First-principles data

tetragonal GeLaRu2Si in I4mm, No. 107 / HSE06 hybrid DFT / density of states within about 0.2 eV of the Fermi energy 0.310 states/eV per atom
tetragonal CoH5Sr2 in I4mm, No. 107 / PBEsol+DMFT / largest paramagnetic-state d-shell local moment at long times 0.129 Bohr magnetons / largest instantaneous d-electron local moment 1.222 Bohr magnetons
RuNiCu in Imm2 / rev-vdW-DF2 / cell volume per atom 12.2 Å³/atom
tetragonal CuF5Fr2 in P4/mmm, No. 123 / mBEEF / E_f -2.36 eV/atom
monoclinic C4Hf5MoN2 in C2/m, No. 12 / PET-OMat-S (machine-learned potential) / frequency of the lowest Γ-point optical mode (negative values denote imaginary frequencies) 98.04 cm⁻¹
CrRh2Pb in I4/mmm, +2% biaxial strain in the (001) plane, other dimensions held / TM / calculated VBM–CBM gap 0.00 eV
tetragonal Fe5Si7 in I4mm, No. 107 / AM05 / density of states within about 0.4 eV of the Fermi energy 0.833 states/eV per atom / spin polarization P close to the Fermi level -15.27 % / maximum atom-resolved spin moment 0.378 Bohr magnetons
tetragonal Ca4O5Pb in I4, No. 79 / DFT (PBEsol) / electron effective mass 0.88 mₑ
cubic Mn3Sn in Fm-3m, No. 225 / SevenNet-0 (machine-learned potential) (remark: not the ground state) / E_f 0.21 eV/atom
monoclinic AgAu3Pb in C2/c, No. 15 / DFT (PBEsol) / incompressibility 110 GPa
tetragonal AsSbSc in P4/nmm, No. 129 / TM / E_f -0.64 eV/atom
tetragonal BaCa2OSb2Sr in I4mm, No. 107 / AK13 / electron effective mass 0.32 mₑ
monoclinic Ge5O12Si in Cm, No. 8 / HSE06 hybrid DFT / calculated VBM–CBM gap 5.51 eV
rhombohedral Ba3NiO4 in R-3c, No. 167, [0001] axis strained uniaxially by -1% / DFT (PBEsol) / maximum atom-resolved spin moment 1.245 Bohr magnetons / strain energy Es 0.579 meV/atom / longitudinal stress in uniaxial tension (+) or compression (−) -0.898 GPa
monoclinic HfSe2Te6Zr3 in P2/m, No. 10 / r²SCAN+rVV10 / shortest Te nearest-neighbour distance 2.870 Å / maximum first-shell Te–neighbour separation r_max 2.926 Å
trigonal AsHgSb in P3m1, No. 156 / TM (remark: doubtful: it includes the strain energy of another functional's geometry) / ΔE relative to R3m -18.61 meV/atom
cubic CoIrMgSn in F-43m, No. 216, biaxially strained by +1.5% in the (110) plane / DFT (PBEsol) / density of states within about 0.2 eV of the Fermi energy 0.465 states/eV per atom / ⟨vF⟩ 4.080 10⁵ m/s / spin polarization P close to the Fermi level 42.48 % / maximum atom-resolved spin moment 0.406 Bohr magnetons / element-resolved orbital moment for the most magnetic element 0.009 Bohr magnetons / strain energy Es 5.520 meV/atom
In3Al3PSb5 in Pmm2 / PET-MAD-S 1.6 (machine-learned potential) (remark: doubtful: it relaxed to a cell whose proportions differ from the given one's by over 8%; without LO-TO splitting) / top zone-centre optical mode 311 cm⁻¹
tetragonal Cr3Rh4 in I4/mmm, No. 139, biaxially strained by +1.5% in the (001) plane / PET-OMat-S (machine-learned potential) / strain energy Es 5.636 meV/atom / ⟨σ∥⟩ (tension positive) 4.446 GPa
triclinic As2CdMg2O8 in P-1, No. 2, in the Mg2CuAs2O8 lattice / HSE06 hybrid DFT / calculated VBM–CBM gap 4.54 eV
PdAu in Imma / MACE-MPA-0 (machine-learned potential) / E_f -0.07 eV/atom
monoclinic HfSe4Te in C2/m, No. 12 / HSE06+D3(BJ) / E_f -0.75 eV/atom
monoclinic GaIn3P2Sb2 in Pm, No. 6 / DFT (PBEsol) / E_f -0.06 eV/atom
tetragonal barium orthogermanate in I4/mmm, No. 139 / BEEF-vdW / cell volume per atom 15.5 Å³/atom